Calculated properties

GGA-PBEsol predicts that thortveitite-type lutetium pyrosilicate (-1.2% axial strain in the [100] direction) has a static εr of 8.9.
GGA-PBEsol predicts that anatase-type zirconia in I41/amd (+2% biaxial strain parallel to (001), zero out-of-plane strain) has a static εr of 18.8. Experiment gives unstrained ZrO2 (tetragonal, P42/nmc) a static permittivity of 26 (ceramic, 298 K, at 100 kHz).
GGA-PBEsol predicts that macedonite (lead titanate) has a static εr of 75.5. In the lab, it shows a static permittivity of 200 (tetragonal perovskite, 298 K).
GGA-PBE predicts that H4NF-I has a static εr of 4.2.
GGA-PBEsol predicts that Mg7ZnS8 in Cmmm has a static εr of 18.6.
GGA-PBE predicts that zinc-blende gallium nitride in F-43m (biaxial ε∥ = -0.75%, (001) plane) has a static εr of 10.9. Experimentally, unstrained GaN (zincblende, F-43m) has a static permittivity of 9.4 (300 K).
GGA-PBEsol predicts that MgZnO2 in P3m1 (biaxial ε∥ = +1.5%, (0001) plane) has a static εr of 8.0.
r2SCAN meta-GGA predicts that Mg4SSe3 in P-6m2 has a static εr of 16.8.
r2SCAN meta-GGA gives dipotassium sodium hexafluoroaluminate in Fm-3m (biaxial ε∥ = +2%, (111) plane) a static εr of 6.7.
GGA-PBEsol gives Zn2SSe in P3m1 a static εr of 9.7.
GGA-PBE predicts that fluorite calcium fluoride has a static εr of 8.5. Experimentally, it has a static permittivity of 6.8 (fluorite).
GGA-PBEsol gives antifluorite Li2S in Fm-3m (+1% biaxial strain in the (001) plane) a static εr of 7.6.